K$_6$ZnBi$_5$ (space group Pmmn) by hybrid DFT (HSE06) => computed energy band gap 0.00 eV